DFT results

## Cd₂GeSi₃As₄ [P1]
r²SCAN results
density ρ: 4.83 g cm⁻³
formation energy with respect to competing phases: 50 meV atom⁻¹
cohesive energy per atom: 3.26 eV atom⁻¹